DFT results

formula, symmetry, method, shear modulus [GPa], Young's modulus [GPa], Poisson ratio, density [g/cm³], hydrostatic bulk modulus [GPa], universal anisotropy index
C12H10N4, P2_1/c, r²SCAN+rVV10, 5.5, 14.6, 0.32, 1.40, 11.8, 3.1